Calculated properties

crystal	symmetry	case	method	remark	result	measured
AgRhF6	R-3	-	r²SCAN+rVV10	the magnetic order is undecided	net magnetization 0.25 μB/atom	-
Ti6Mn7H2	C2/m	-	GGA-PBEsol	-	theoretical band gap 0.00 eV	-
NiTa2O6	P21/c	-	r²SCAN+U	-	volumetric mass density 8.37 g/cm³; energy above the lowest-energy combination of other phases 16 meV/atom	-
CuAlSe2 (copper aluminum diselenide)	Pna2_1	-	r²SCAN	-	bulk modulus B 71 GPa	CuAlSe2 (chalcopyrite, I-42d): bulk modulus 84 GPa
CsCo2F7	P4/mmm	-	r²SCAN+U	-	volumetric mass density 4.17 g/cm³	-
Ti3SiC2 (titanium silicon carbide)	P6_3/mmc	-	GGA-PBE	-	theoretical band gap 0.00 eV	band gap 0 eV (a metal, no gap)
CePtSi	P63/mmc	-	r²SCAN	-	formation energy per atom -1.19 eV per atom	-
CoF3 (cobalt trifluoride)	Ccce	-	r²SCAN+U fit to orders	-	spin-wave bandwidth (total-energy mapping method) 80 meV; Curie-Weiss temperature from energy mapping -652 K; spin-wave speed c from a spin model fitted to the energies of magnetic orderings 26.6 km/s; T_N^MF (total-energy mapping) 606 K	-
NaTlCl2	R-3m	-	r²SCAN	-	formation energy per atom -1.62 eV per atom	-
LaB3O6 (lanthanum metaborate)	P2_1	-	r²SCAN	-	bulk modulus B 172 GPa	-
FePO4 (iron phosphate)	P1	-	r²SCAN	-	formation energy per atom -2.08 eV per atom	FePO4 (phase not stated): formation enthalpy -299.6 kcal/mol (298 K)
Li2ZrBr4Cl2	Cc	-	diffusion Monte Carlo on cohesion (with LDA's fixed nodes, against r²SCAN)	-	cohesive energy correction ΔE_coh from diffusion quantum Monte Carlo 0.09 eV per atom	-
WF3 (tungsten trifluoride)	R-3c	-	HSE	-	theoretical band gap 3.53 eV	-
BaYCo2O5	P4/mmm	-	GGA-PBE	-	volumetric mass density 6.27 g/cm³; energy above the lowest-energy combination of other phases 86 meV/atom; energy of cohesion 5.55 eV per atom; N(EF) 1.05 per eV per atom	-
RaHfO3	Pm-3m	-	r²SCAN	-	electronic contribution to the dielectric constant from r2SCAN 4.40	-
double perovskite Ca2InTaO6	-	-	HSE	-	theoretical minimum direct band gap 5.85 eV	-
TiSi3O8	P3221	-	r²SCAN	-	volumetric mass density 2.59 g/cm³; energy above the lowest-energy combination of other phases 44 meV/atom; energy of cohesion 6.50 eV per atom	-
YFe2Rh3Sb3	Imm2	transition: Curie	PBE force theorem, mean field	-	Curie temperature TC in the mean-field approximation (force theorem) 790 K	-
Th2PaO6	P-3m1	-	r²SCAN	-	V/N 14.4 Å^3/atom	-
CaPrMn2O6	P21/m	-	r²SCAN	4f moments left out	net magnetization 0.70 μB/atom	Pr0.5Ca0.5MnO3 (alloy, perovskite, Pnma): saturation moment per atom 0.68 μB (single crystal, in a saturating field, 1.4 K, field-induced ferromagnetic phase above 25 T, extrapolated to zero field; ground state antiferromagnetic, pulsed-field induction magnetization)
Cu2Ni2MnF10	P4_2/mnm	-	HSE	-	V/N 11.6 Å^3/atom	-
LiPrSb2	P4/nmm	-	r²SCAN+rVV10	4f moments left out	net magnetization 0.00 μB/atom	-
Fe2OCl4·4H2O	P-42m	-	r²SCAN+rVV10	-	maximum local magnetic moment 3.51 μ_B; magnetisation μ0M 0.00 T; energy of the lowest non-ferromagnetic order relative to the ferromagnetic state -256 meV per magnetic atom	-
ordered RbI0.75Br0.25	Cmmm	-	HSE	-	theoretical band gap 4.87 eV	-
PdCl2	Cm	-	r²SCAN+rVV10	-	volumetric mass density 4.43 g/cm³; energy above the lowest-energy combination of other phases 77 meV/atom; energy of cohesion 2.99 eV per atom	PdCl2 (orthorhombic, Pnnm): density 4 g/cm³ (291 K); PdCl2 (phase not stated): cohesive energy 2.83 eV per atom (heats of formation)
Li4Co7O14	C2/m	-	r²SCAN+U	-	net magnetization 0.00 μB/atom	-
Cs2NaTaS4	Fddd	-	r²SCAN	-	formation energy per atom -1.46 eV per atom	-
ZnFe2O4	I-42d	-	r²SCAN+U	-	maximum local magnetic moment 3.74 μ_B; magnetisation μ0M 0.00 T; energy of the lowest non-ferromagnetic order relative to the ferromagnetic state -237 meV per magnetic atom	ZnFe2O4 (spinel, Fd-3m): ordered moment 4 μB (for Fe, extrapolated to 0 K), saturation magnetisation 0.088 T (film, nanostructure, sputtered, annealed 500 C in air, nanocrystalline, residual cation disorder, field in plane)
CaSe7O15	Pm	-	r²SCAN+rVV10	-	formation energy per atom -0.99 eV per atom	-
Cr(SO4)(OH)	C2/c	-	r²SCAN	-	volumetric mass density 3.33 g/cm³; energy above the lowest-energy combination of other phases -9 meV/atom; energy of cohesion 4.57 eV per atom	-
CsAuO2	Cmcm	-	an optimally tuned hybrid with spin-orbit coupling	-	theoretical band gap 4.18 eV	-
La2SeS2	Pnma	-	HSE	-	formation energy per atom -2.37 eV per atom	-